1. monoclinic Li₂Y₂PaSe₆ [C2/m, No. 12]: HSE06 theoretical min. direct gap 1.80 eV
2. triclinic C₁₄H₈CuF₄O₅ [P1̄, No. 2]: HSE06 theoretical min. direct gap 3.55 eV
3. Ca4Al6O12Te [I-43m]: r²SCAN theoretical min. direct gap 3.67 eV, theoretical fundamental gap including spin–orbit effects 3.48 eV
4. orthorhombic FrMnVF₆ [Imma, No. 74]: r²SCAN+U theoretical min. direct gap 1.79 eV, theoretical fundamental gap including spin–orbit effects 1.75 eV